PBEsol predicts that AgCo3In4Ni3Pd in Pm (remark: doubtful: it includes the strain energy of another functional's geometry) has an energy of mixing from PdNi6AgIn4 and PdCo6AgIn4 in the Pmm2 structure of 12.16 meV/atom.